Calculated properties

C₁₇H₁₃F₄NO (space group P-1) | r2SCAN+rVV10 shifted to the HSE06 gap | static refractive index n(0): 1.79 | optical dielectric constant: 3.21 | n at 589 nm: 1.86 | long-wavelength birefringence: 0.486 | optical anisotropy Δn (589 nm): 0.608 | Vd: 13
C₁₀H₆Ag₂N₁₀O₆ (space group C2/c) | r2SCAN+rVV10 | ratio of bulk to shear moduli (K/G): 3.43 | compressional wave velocity: 3.77 km/s | vt: 1.73 km/s | Debye velocity: 1.95 km/s | T_Debye: 261 K | κ_min: 0.82 W/(m·K)
C₂₀H₁₃N₃OS (space group P-1) | r2SCAN+rVV10 shifted to the HSE06 gap | calculated optical absorption onset relative to Eg: 0.03 eV | direct absorption edge (α = 10 μm⁻¹): 2.31 eV | linear absorption coefficient (direct transitions, 589 nm): 0.00 per μm | ideal solar cell efficiency η (thickness L = 0.5 μm, direct absorption): 11.0 %
YAg₃Ti₄O₁₂ (space group Im-3) | r2SCAN meta-GGA | frequency of the uppermost Ti NQR line: 3.15 MHz | EFG tensor eigenvalue Vzz for O: 2.91 ×10²¹ V/m² | asymmetry parameter η of the O EFG tensor: 0.66 | size of the O NMR quadrupolar coupling CQ: 1.80 MHz | frequency of the uppermost O NQR line: 0.505 MHz